Calculated properties

Calculations on Hf₃Fe₈Ga intermetallic in R3m with r²SCAN yield a shear modulus of 81 GPa and a Young's modulus of 206 GPa.
With r2SCAN+rVV10, we obtain for Mn5Si3-type Y₅Si₃ a shear modulus of 58 GPa and a Young's modulus of 139 GPa.